Simulation summary

DFT-PBEsol predicts that GeSi2 in #74 (under biaxial strain of -1% in the (001) plane) has a calculated band gap of 0.26 eV.
DFT-PBEsol gives lanthanum disulfide in #12 (in the LaSe2 lattice) a calculated smallest direct gap of 2.199 eV.
DFT-PBEsol predicts that Pb2SnMgSe4 in #6 (remark: doubtful) has a mean electronic relative permittivity of 10.31 and a long-wavelength refractive index (mean over directions) of 3.211.
DFT-PBEsol gives Pb2TiSe2S2 in #42 a mean electron mass of 0.26 m_e.